crystal & case & method & remark & intrinsic E$_c$ from the steepest slope of the path (forward) [MV/cm] & intrinsic coercive field from the maximum slope of the switching path, backward [MV/cm] \\
\hline
polar orthorhombic (Pca21) ZrO2 with Lu on 6.25% of the cation sites and compensating vacancies on 1.56% of the O sites & (111) film at +2% biaxial strain, one quasi-random Zr30Lu2O63 cell, uniform polarization reversal through the tetragonal structure & r2SCAN+rVV10 & this method missed its lab check; the tetragonal structure is distorted; real films switch at far lower fields & 5.5 & 4.8 \\
polar orthorhombic (Pca21) ZrO$_2$ with Al on 6.25% of the cation sites and H on 3.12% of the anion sites & unstressed, a single quasi-random Zr$_{30}$Al$_2$O$_{62}$H$_2$ supercell, uniform P reversal in which polar and spacer layers trade places & r2SCAN meta-GGA & the same calculation in r2SCAN+rVV10 missed its lab check; real films switch at far lower fields & 7.9 & 3.1 \\
polar orthorhombic (Pca21) HfO2 with In on 6.25% of the cation sites and compensating vacancies on 1.56% of the O sites & (001) film at -2% biaxial strain, one quasi-random Hf30In2O63 cell, uniform polarization reversal through the tetragonal structure & DFT (PBEsol) & the same calculation in r2SCAN+rVV10 missed its lab check; real films switch at far lower fields & 15.1 & 16.7 \\
polar orthorhombic (Pca21) Hf0.75Zr0.25O2 with Ti on 3.12% of the cation sites & stress-free, one quasi-random Hf23Zr8TiO64 cell, uniform polarization reversal through the tetragonal structure & r2SCAN meta-GGA & the same calculation in r2SCAN+rVV10 missed its lab check; real films switch at far lower fields & 15.0 & 14.8 \\
Pca2_1 Hf$_{0.5}$Zr$_{0.5}$O$_2$:Si with 6.25% Si on the cation sublattice and 1.56% uncompensated O vacancies on the O sublattice & cell relaxed to zero stress, single Hf$_{15}$Zr$_{15}$Si$_2$O$_{63}$ SQS, all units switched together via the tetragonal structure & DFT-LDA & the same calculation in r2SCAN+rVV10 missed its lab check; the tetragonal structure is distorted; real films switch at far lower fields & 31.3 & 6.0 \\
Zn,W-codoped polar orthorhombic ZrO$_2$ (Pca2₁) with 6.25% Zn and 6.25% W on the cation sites & zero stress, one Zr$_{28}$Zn$_2$W$_2$O$_{64}$ SQS supercell, coherent switching, oxygen moving across the cation planes, Pbcm pathway & DFT (PBEsol) & the same calculation in r2SCAN+rVV10 missed its lab check; real films switch at far lower fields & 13.6 & 12.6 \\
polar orthorhombic (Pca21) HfO2 with Y on 6.25% of the cation sites and compensating vacancies on 1.56% of the O sites & (001) film at -2% biaxial strain, one quasi-random Hf30Y2O63 cell, uniform polarization reversal with oxygen crossing the cation planes, through Pbcm & r2SCAN meta-GGA & the same calculation in r2SCAN+rVV10 missed its lab check; real films switch at far lower fields & 22.1 & 21.6 \\
polar orthorhombic (Pca21) HfO$_2$ with Y on 6.25% of the cation sites and H on 3.12% of the anion sites & unstressed, a single quasi-random Hf$_{30}$Y$_2$O$_{62}$H$_2$ supercell, uniform P reversal in which polar and spacer layers trade places & r2SCAN+rVV10 & this method missed its lab check; another path to the same state is lower; real films switch at far lower fields & 17.9 & 14.3 \\
polar orthorhombic (Pca21) Hf0.25Zr0.75O2 with Mg on 3.12% of the cation sites and compensating vacancies on 1.56% of the O sites & stress-free, one quasi-random Zr24Hf7MgO63 cell, uniform polarization reversal with the polar and spacer layers swapping roles & DFT-LDA & the same calculation in r2SCAN+rVV10 missed its lab check; real films switch at far lower fields & 9.6 & 7.9 \\
N-doped Pca2₁ HfO$_2$ with N substituting on 3.12% of the anion sublattice and compensating O vacancies on 1.56% of O sites & Hf$_{32}$O$_{61}$N$_2$ supercell of a (111) film at -2% biaxial strain, uniform switching path where polar and spacer layers trade places in function & r2SCAN meta-GGA & the same calculation in r2SCAN+rVV10 missed its lab check; real films switch at far lower fields & 12.0 & 9.0 \\
Ca,W-codoped polar orthorhombic HfO$_2$ (Pca2₁) with 3.12% Ca and 3.12% W on the cation sites & unstressed, a single quasi-random Hf$_{30}$CaWO$_{64}$ supercell, uniform P reversal in which polar and spacer layers trade places & r2SCAN+rVV10 & this method missed its lab check; another path to the same state is lower; real films switch at far lower fields & 12.7 & 13.5 \\
polar orthorhombic (Pca21) Hf0.5Zr0.5O2 with Lu on 6.25% of the cation sites and compensating vacancies on 1.56% of the O sites & (001) film at -2% biaxial strain, one quasi-random Hf15Zr15Lu2O63 cell, uniform polarization reversal through the tetragonal structure & r2SCAN meta-GGA & the same calculation in r2SCAN+rVV10 missed its lab check; real films switch at far lower fields & 10.9 & 9.1 \\